Calculated properties

| Compound | Space group | Case | Functional | Remark | Result |
|---|---|---|---|---|---|
| SrYPb6 | Fm-3m | - | PBEsol | - | theoretical energy gap 0.00 eV |
| CoNi2Ga3 | P4/mmm | Fe(Co), 1-in-4 replacement | r2SCAN | - | lattice parameter a 2.821 Å; unit-cell edge length c 8.892 Å; average distance from the dopant site to its 8 nearest neighbors 2.460 Å; relative variation of the volume per atom 0.046 % |
| CrRh2 | P6_3/mmc | (0001) surface, film 19.1 angstroms in thickness | LDA | doubtful: it includes the strain energy of another functional's geometry | surface formation energy 1.80 J/m2 |
| Rh2AgZn3 | P4/mmm | (1 1 0) surface, film 8.6 angstroms in thickness | r2SCAN | - | surface formation energy 1.56 J/m2 |
| Mg5Zn | R32 | V(Mg) (q = 0) (next to 10 Mg and 2 Zn), simulation box of 48 atoms | PBEsol | doubtful | DOS within ~0.4 eV of EF 0.347 states/eV per atom |
| CaIn2Bi | P4/mmm | V(In) (q = 0), simulation box of 32 atoms | r2SCAN | - | DOS within ~0.4 eV of EF 0.424 states/eV per atom |
| V3Se4 | P6_3/m | - | HSE06 | - | theoretical energy gap 0.00 eV |
| Ca2LaNbO6 | C2/m | - | LDA | - | theoretical energy gap 3.01 eV |